Computed values

Calculations on the (1 1 0) facet of LaSO (Cmce, #64) (t$_{film}$ = 13.4 Å) with r2SCAN+D3(BJ) yield an EA of 1.61 eV. With SevenNet-0 (machine-learned potential), we obtain for a neutral C vacancy (site 1 of 5) in 15R-SiC (R3m) (40-atom cell, C-rich) a defect formation energy of 3.05 eV. With DFT (LDA), we obtain for the (11-20) surface of GaAlPAs (P3m1) (5.9 Å film) (remark: doubtful: it includes the strain energy of another functional's geometry) a surface energy σ of 0.90 J m⁻². With PBE+D3, we obtain for the (10$\bar{1}$0) facet of wurtzite InP (t$_{film}$ = 10.8 Å) an EA of 4.18 eV. Experimentally, InP (F-43m) has an electron affinity of 4.35 eV. Calculations on the (1 0 0) facet of LaRh$_2$As$_2$ (P4/nmm, #129) (t$_{film}$ = 6.5 Å) with DFT-PBE yield a surface energy σ of 1.00 J m⁻². With PBE0@PBE, we obtain for the (1 0 0) facet of monoclinic Ga$_2$O$_3$ (t$_{film}$ = 6.0 Å) a calculated minimum direct band gap of 4.724 eV. In experiments on bulk Ga2O3 (β, C2/m), the smallest direct gap is 4.9 eV (ARPES). With r2SCAN+D3(BJ), we obtain for a sheet of CdCl2 (R-3m) (1 layer) an EA of 3.68 eV. Calculations on Ni2InSb (Pmn21) with SevenNet-0 (machine-learned potential) yield a ΔE$_f$ of -0.18 eV atom⁻¹.